Computed values

crystal, space group, case, theory, remark, result
potassium copper hydride (KCuH2), "I-42d, #122", -, hybrid DFT (HSE06), -, Hill-averaged shear modulus G_H 17.95 GPa; Young's modulus (Voigt–Reuss–Hill average) 45.80 GPa; second-order elastic constant C11 70.79 GPa; second-order elastic constant C12 9.22 GPa; second-order elastic constant C13 26.34 GPa; second-order elastic constant C33 43.11 GPa
Cs4HClBr2, P2/m, -, DFT (r2SCAN), -, cell parameter a 8.625 Å; unit cell dimension b 4.981 Å; c 8.649 Å
strontium magnesium hydride (SrMg2H6), "P-31m, #162", -, DFT-PBEsol, -, ΔH_f -0.32 eV atom⁻¹
YMn2PN, "Cmcm, #63", -, r2SCAN+rVV10, -, DOS within ~0.2 eV of E_F 0.413 states/eV per atom; spin polarization ratio near the Fermi energy 14.78 %; maximum local spin moment 2.403 μB
δ-Al3Ni2, -, -, rev-vdW-DF2, -, DOS within ~0.4 eV of E_F 0.286 states/eV per atom
Ca10N4Se3S, "P1, #1", -, hybrid DFT (HSE06), -, mean separation ⟨d⟩ between sulfur and its 7 closest neighbors 2.917 Å
In-Al compound In5Al, "Cmmm, #65", "(100) facet, 10.1 Å thick film", DFT-PBEsol, doubtful, DOS within ~0.2 eV of E_F 0.376 states/eV per atom
Cd3ZnS3Te, Cm, "(010) surface, 4.1 Å film", HISS, doubtful: it includes the strain energy of another functional's geometry, γ_surf 0.24 J/m2
Zr5SnGe2, Fmmm, "Al substituting for Sn, 1 in 4", DFT-PBEsol, -, substitution energy E_sub 0.99 eV
InGa3As3Sb, "Amm2, #38", "neutral Ga vacancy defect (VGa) (next to 2 As and 2 Sb), 32 atoms per supercell, pure elements as reference", DFT-PBEsol, doubtful, defect formation energy 2.27 eV
Ti3C2O, C2/m, "(010) surface, 9.1 Å film", HISS, -, calculated energy band gap 0.00 eV
Fe2Sb3, R-3c, -, SCAN+rVV10, -, magnetic moment 0.51 μ_B/atom
ZrSnO4, Pmma, -, hybrid DFT (HSE06), -, calculated energy band gap 3.57 eV
Mn-Fe-Au-Pd compound MnFeAu4Pd3, "Cm, #8", -, AM05, -, DOS within ~0.4 eV of E_F 0.604 states/eV per atom; spin polarization ratio near the Fermi energy -47.08 %; maximum local spin moment 3.896 μB
tantalum tungsten vanadium carbide (Ta2W2VC5), "I4/mmm, #139", -, PET-OMAD-S (machine-learned potential), without LO-TO splitting, highest Γ-point phonon frequency 778 cm^-1
Ir-Co-Ni compound IrCo4Ni3, "P3m1, #156", -, DFT-PBEsol, -, second-order elastic constant C13 137.2 GPa; second-order elastic constant C33 439.4 GPa; second-order elastic constant C44 98.43 GPa; maximum local spin moment 1.713 μB; ν (Hill average) 0.296; polycrystalline longitudinal elastic wave velocity v_l 5.973 km/s
V-Co compound V8Co, "I4/mmm, #139", "neutral vanadium vacancy defect (Va_V) (next to 1 Co and 13 V), cell size N_atoms = 27", DFT-PBEsol, -, DOS within ~0.4 eV of E_F 1.180 states/eV per atom
CsH2I, "Pmmn, #59", "(010) facet, 11.1 Å thick film", DFT (LDA), doubtful: it includes the strain energy of another functional's geometry, γ_surf 0.19 J/m2
hafnium tungsten titanium carbide (Hf2WTiC4), "R3m, #160", "(11-20) facet, 7.9 Å thick film", DFT (r2SCAN), -, γ_surf 3.38 J/m2
titanium niobium germanide (Ti4NbGe3), "I4/mcm, #140", "(101) facet, 11.3 Å thick film", PET-OMAD-S (machine-learned potential), -, γ_surf 1.86 J/m2
hexagonal PtSn, -, "Hf dopant on a Sn site (HfSn), 1 out of 16", MS-B86bl, -, DOS within ~0.4 eV of E_F 0.347 states/eV per atom
Mg2Sn5, P4/mbm, -, DFT (r2SCAN), doubtful: it includes the strain energy of another functional's geometry, ΔH_f 0.01 eV atom⁻¹
Sc3Zn8Al, R3m, -, DFT (LDA), -, DOS within ~0.4 eV of E_F 0.681 states/eV per atom
Sc-Pt-Zn compound Sc5Pt4Zn, "P4/mmm, #123", -, rMS-RPBEl, -, DOS within ~0.4 eV of E_F 0.568 states/eV per atom